baddeleyite-type hafnium dioxide, Br atom occupying an O lattice site (Br_O), O site with Hf coordination number 3 and average bond distance 2.08 Å, supercell moment 1 μB for charge 0, 0 μB for charge -1 / DD-r2SCAN + one-dimensional multiphonon theory with HSE06 coupling (remark: near or past the s-wave limit, so it only shows fast capture; such values missed their lab check badly, and real capture can be far faster) / σn(T = 300 K) for direct multiphonon capture of an electron at a defect of charge 0: 7.5e-14 cm²
beta-trisilicon tetranitride, Ge atom occupying a N lattice site (Ge_N), N site with Si coordination number 3 and average bond distance 1.73 Å, supercell moment 0 μB for charge +1, 1 μB for charge 0 / HISS + one-dimensional multiphonon theory with HSE06 coupling (remark: one charge is never the lowest (negative U); other routes probably dominate; depends on where the coupling is taken; such values missed their lab check badly, and real capture can be far faster) / σn(T = 300 K) for direct multiphonon capture of an electron at a defect of charge +1: 1.2e-15 cm²